Simulation summary

Task: estimate the r2SCAN result for Li2Sr2Sn3 (Cmcm).
Answer: mass per unit volume 4.57 g cm⁻³, decomposition energy (negative if stable) 28 meV per atom, atomisation energy per atom 2.97 eV atom⁻¹ and DOS at the Fermi level 0.45 per eV per atom

Q: What does r2SCAN give for the lanthanum nickel silicide La2Ni2Si (No. 71)?
A: The mass per unit volume is 7.03 g cm⁻³, the decomposition energy (negative if stable) is 48 meV per atom, the atomisation energy per atom is 4.90 eV atom⁻¹ and the DOS at the Fermi level is 0.61 per eV per atom.

Task: estimate the r2SCAN+rVV10 result for the indium gallium phosphide In7GaP8 (No. 216).
Answer: mass per unit volume 4.70 g cm⁻³, decomposition energy (negative if stable) 14 meV per atom and atomisation energy per atom 3.48 eV atom⁻¹

Q: What does r2SCAN give for intermetallic Zr2MoIn (No. 225)?
A: The mass per unit volume is 8.03 g cm⁻³, the decomposition energy (negative if stable) is 103 meV per atom, the atomisation energy per atom is 5.04 eV atom⁻¹ and the DOS at the Fermi level is 0.57 per eV per atom.

As measured, Sr2Nb2O7 (Cmc21) has a density of 5.1 g/cm³ (X-ray density).
Q: What does r2SCAN give for the strontium niobium oxide Sr2Nb2O7 (No. 227)?
A: The mass per unit volume is 5.20 g cm⁻³, the decomposition energy (negative if stable) is 75 meV per atom and the atomisation energy per atom is 6.43 eV atom⁻¹.

Task: estimate the r2SCAN result for intermetallic Ca2Au2Pb (No. 127).
Answer: mass per unit volume 9.09 g cm⁻³, decomposition energy (negative if stable) -14 meV per atom, atomisation energy per atom 3.53 eV atom⁻¹ and DOS at the Fermi level 0.37 per eV per atom

Q: What does r2SCAN give for the molybdenum aluminum germanide MoAlGe (No. 153)?
A: The mass per unit volume is 7.26 g cm⁻³, the decomposition energy (negative if stable) is -12 meV per atom, the atomisation energy per atom is 4.63 eV atom⁻¹ and the DOS at the Fermi level is 0.65 per eV per atom.

Task: estimate the r2SCAN result for CaPdCu4 (Cmmm).
Answer: mass per unit volume 7.26 g cm⁻³, decomposition energy (negative if stable) -13 meV per atom, atomisation energy per atom 3.89 eV atom⁻¹ and DOS at the Fermi level 0.29 per eV per atom

Task: estimate the r2SCAN result for MgNi2P (Pnma).
Answer: mass per unit volume 5.71 g cm⁻³, decomposition energy (negative if stable) -14 meV per atom, atomisation energy per atom 4.18 eV atom⁻¹ and DOS at the Fermi level 0.35 per eV per atom

Q: What does r2SCAN give for LaSnBi (P4/nmm)?
A: The mass per unit volume is 8.09 g cm⁻³, the decomposition energy (negative if stable) is 159 meV per atom, the atomisation energy per atom is 3.87 eV atom⁻¹ and the DOS at the Fermi level is 0.58 per eV per atom.

Q: What does r2SCAN give for CuGeAs2 (I-42d)?
A: The mass per unit volume is 5.59 g cm⁻³, the decomposition energy (negative if stable) is 33 meV per atom, the atomisation energy per atom is 3.40 eV atom⁻¹ and the DOS at the Fermi level is 0.52 per eV per atom.

Task: estimate the r2SCAN result for the niobium tin germanide Nb10Sn3Ge3 (No. 42).
Answer: mass per unit volume 8.70 g cm⁻³, decomposition energy (negative if stable) 11 meV per atom, atomisation energy per atom 5.73 eV atom⁻¹ and DOS at the Fermi level 0.49 per eV per atom

Task: estimate the r2SCAN+rVV10 result for the lanthanum tin telluride La2SnTe (No. 15).
Answer: mass per unit volume 6.24 g cm⁻³, decomposition energy (negative if stable) 11 meV per atom, atomisation energy per atom 5.04 eV atom⁻¹ and DOS at the Fermi level 0.17 per eV per atom

Q: What does r2SCAN give for the aluminum tantalum nitride AlTa3N4 (No. 221)?
A: The mass per unit volume is 12.57 g cm⁻³, the decomposition energy (negative if stable) is 570 meV per atom, the atomisation energy per atom is 6.68 eV atom⁻¹ and the DOS at the Fermi level is 0.44 per eV per atom.

Q: What does r2SCAN give for intermetallic Mn2FeAl3 (No. 123) (no spin)?
A: The mass per unit volume is 5.75 g cm⁻³, the atomisation energy per atom is 3.56 eV atom⁻¹ and the DOS at the Fermi level is 1.733 per eV per atom.

Task: estimate the r2SCAN result for the scandium molybdenum nitride Sc5MoN6 (No. 12).
Answer: mass per unit volume 5.06 g cm⁻³, decomposition energy (negative if stable) 9 meV per atom, atomisation energy per atom 6.45 eV atom⁻¹ and DOS at the Fermi level 0.12 per eV per atom

In the lab, Ba2SnO4 (I4/mmm) shows a density of 6.4 g/cm³ (nanostructure, experimental, nanocrystalline powder, hydrostatic in toluene).
Q: What does r2SCAN give for Ruddlesden-Popper Ba2SnO4 (I4/mmm)?
A: The mass per unit volume is 6.60 g cm⁻³, the decomposition energy (negative if stable) is -30 meV per atom and the atomisation energy per atom is 5.28 eV atom⁻¹.

Q: What does r2SCAN give for intermetallic FeNi4Zn3 (No. 123)?
A: The mass per unit volume is 8.75 g cm⁻³, the decomposition energy (negative if stable) is 17 meV per atom, the atomisation energy per atom is 3.66 eV atom⁻¹ and the DOS at the Fermi level is 0.43 per eV per atom.

Task: estimate the r2SCAN result for Mo5As4 (I4/m).
Answer: mass per unit volume 8.49 g cm⁻³, decomposition energy (negative if stable) -74 meV per atom, atomisation energy per atom 4.72 eV atom⁻¹ and DOS at the Fermi level 0.41 per eV per atom

As measured, Zn2SiO4 (willemite, R-3) has a density of 4 g/cm³.
Q: What does r2SCAN give for Zn2SiO4 (No. 122)?
A: The mass per unit volume is 4.67 g cm⁻³, the decomposition energy (negative if stable) is 16 meV per atom and the atomisation energy per atom is 4.96 eV atom⁻¹.

Q: What does r2SCAN give for Cu2CdIn2Se5 (Cm)?
A: The mass per unit volume is 5.65 g cm⁻³, the decomposition energy (negative if stable) is 12 meV per atom, the atomisation energy per atom is 3.22 eV atom⁻¹ and the DOS at the Fermi level is 0.00 per eV per atom.

As measured, ThN (Fm-3m) has a density of 11.9 g/cm³ and a cohesive energy of 7.39 eV per atom (heats of formation).
Task: estimate the r2SCAN result for rocksalt ThN (No. 225).
Answer: mass per unit volume 11.83 g cm⁻³, decomposition energy (negative if stable) -94 meV per atom, atomisation energy per atom 7.09 eV atom⁻¹ and DOS at the Fermi level 0.51 per eV per atom

Task: estimate the r2SCAN result for CdGeN2 (Pna21).
Answer: mass per unit volume 6.74 g cm⁻³, decomposition energy (negative if stable) -7 meV per atom and atomisation energy per atom 3.74 eV atom⁻¹

Experiment gives ZnSiAs2 (I-42d) a density of 4.7 g/cm³ (chalcopyrite).
Q: What does r2SCAN give for chalcopyrite ZnSiAs2 (No. 122)?
A: The mass per unit volume is 4.71 g cm⁻³, the decomposition energy (negative if stable) is -106 meV per atom and the atomisation energy per atom is 3.25 eV atom⁻¹.

Task: estimate the r2SCAN result for AlSiP (No. 156).
Answer: mass per unit volume 2.32 g cm⁻³, decomposition energy (negative if stable) 58 meV per atom and atomisation energy per atom 4.32 eV atom⁻¹

Q: What does r2SCAN give for the copper gallium aluminum selenide Cu2GaAlSe4 (No. 82)?
A: The mass per unit volume is 5.16 g cm⁻³, the decomposition energy (negative if stable) is 1 meV per atom and the atomisation energy per atom is 3.70 eV atom⁻¹.

Task: estimate the r2SCAN result for intermetallic MnNi2 (No. 141).
Answer: mass per unit volume 8.29 g cm⁻³, decomposition energy (negative if stable) 40 meV per atom, atomisation energy per atom 4.37 eV atom⁻¹ and DOS at the Fermi level 0.51 per eV per atom

Task: estimate the r2SCAN result for HfSn (P213).
Answer: mass per unit volume 10.99 g cm⁻³, decomposition energy (negative if stable) 98 meV per atom, atomisation energy per atom 5.11 eV atom⁻¹ and DOS at the Fermi level 0.86 per eV per atom

Q: What does r2SCAN+rVV10 give for BaCdSbF (No. 129)?
A: The mass per unit volume is 6.36 g cm⁻³, the decomposition energy (negative if stable) is -37 meV per atom and the atomisation energy per atom is 3.86 eV atom⁻¹.

Task: estimate the r2SCAN result for ψ-Au3In2.
Answer: mass per unit volume 12.85 g cm⁻³, decomposition energy (negative if stable) 7 meV per atom, atomisation energy per atom 3.23 eV atom⁻¹ and DOS at the Fermi level 0.26 per eV per atom

Task: estimate the r2SCAN+rVV10 result for LuCoC2 (Amm2).
Answer: mass per unit volume 9.59 g cm⁻³, decomposition energy (negative if stable) -56 meV per atom, atomisation energy per atom 6.65 eV atom⁻¹ and DOS at the Fermi level 0.38 per eV per atom

When CuAlO2 (rhombohedral, R-3m) is measured, the density is 5.104 g/cm³ (X-ray).
Task: estimate the r2SCAN result for 2H-CuAlO2 (P63/mmc).
Answer: mass per unit volume 5.14 g cm⁻³, decomposition energy (negative if stable) -27 meV per atom and atomisation energy per atom 5.58 eV atom⁻¹